When a substrate-free Hf0.5Zr0.5O2 film 8 cation layers thick, cut parallel to the (112) plane of the tetragonal P42/nmc crystal (indexed on a 3.6 × 3.6 × 5.2 Å cell, Hf and Zr in alternate planes, with 2 H2O taken up on each face per 37 Å² cell) is calculated with one-shot HSE06 on r2SCAN+rVV10 orbitals and geometries (remark: not checked against measurements; it may have no barrier to the lower form; only metastable), the energy relative to the bulk monoclinic (P21/c) phase and free H2O at 0 K is 180.6 meV per cation.
We ran one-shot HSE06 on r2SCAN+rVV10 orbitals and geometries on a substrate-free ZrO2 film 8 cation layers thick, cut parallel to the (011) plane of the antipolar Pbca crystal (indexed on a 10.1 × 5.3 × 5.1 Å cell, with 6 H2O taken up on each face per 74 Å² cell) (remark: not checked against measurements) and found that its energy relative to the bulk monoclinic (P21/c) phase and free H2O at 0 K is 37.1 meV per cation and its energy of the crystal that it was cut from relative to the bulk monoclinic (P21/c) phase is 54.5 meV per cation.